Crystal  System  Functional  Remark  Surface stress along the 5.18 Å cell edge (tensile positive) [N/m]  Tension-positive surface stress at right angles to the cell's 5.18 Å side [N/m]  Shear surface stress along the 5.18 Å cell edge (absolute value) [N/m]
a free-standing (100) film of 8 cation layers cut from tetragonal (P42/nmc) Hf0.5Zr0.5O2  indexed on a 3.6 × 3.6 × 5.2 Å cell, Hf and Zr in alternate planes, with 3 NH3 taken up on each face per 37 Å² cell  r2SCAN+rVV10  not checked against measurements  -0.32  3.72  0.07